crystal	space group	method	remark	result
SrZrxHf1−xO3 (x = 0.5)–Ba0.5Ca0.5Sn0.75Ti0.25O3 heterointerface grown on Sr0.5Pb0.5SnO3(001)	-	a dielectric-dependent hybrid+SOC	this method failed a lab check: barrier for electrons	electron barrier from the first layer into the second -1.36 eV
ordered Zr0.5Ti0.5W4	P4/m, no. 83	DFT-r2SCAN	-	bulk modulus 257 GPa
Rb2S3(110)/SrV2O6(100) interface	-	r2SCAN+rVV10 with HSE06 band edges	-	valence offset (film less substrate) 3.26 eV; conduction offset (film less substrate) 1.45 eV
stack with a mixed oxide of beryllium (75%) and niobium (25%) between amorphous SiO2 and amorphous HfO2	-	DFT-r2SCAN	a learned potential made the glass	threshold shift -0.063 V; added thickness 1.67 Å; energy per cation from its crystalline oxide 0.396 eV
Ca2Al2O5(010) covered by TiO2(101) [I41/amd]	-	r2SCAN+rVV10	-	work of separation 2.18 J/m²; shortest distance across 1.78 Å; interface dipole 0.466 eV
cubic SrZrO3(100) covered by ZrSiO4(110)	-	r2SCAN+rVV10	-	work of separation 1.24 J/m²; shortest distance across 2.07 Å; interface dipole 2.05 eV
CaCN2(01-12) covered by Si(110), lattice match 2	-	r2SCAN+rVV10	-	work of separation 1.11 J/m²; shortest distance across 2.00 Å; interface dipole 3.35 eV
YB2C4	Ibam, no. 72	DFT-PBEsol	-	volume 10.9 Å³/atom
Fm-3m KCl(100) on R-3m Ca2PI(0001), fit 2	-	r2SCAN+rVV10	-	work of separation 0.118 J/m²; shortest distance across 3.45 Å; interface dipole -0.0913 eV
Mo(110) on a Nb2O5(100) substrate	-	r2SCAN+rVV10	this method failed a lab check: a work of adhesion's change between two substrates	work of separation 2.13 J/m²; work of adhesion (at most twice the metal's surface energy) 2.13 J/m²; contact angle 112 degrees
film of NbC on InGaAs2(110)	-	r2SCAN with HSE06 band edges	this method failed a lab check: a barrier's change between two contacts on one III–V crystal; this method failed a lab check: a barrier's change between two nitrides or other such compounds on Si or Ge	electron barrier -0.247 eV; hole barrier 0.766 eV
RbBr(110) covered by ZnSe(110)	-	r2SCAN+rVV10	-	work of separation 0.258 J/m²; shortest distance across 2.55 Å; interface dipole 1.56 eV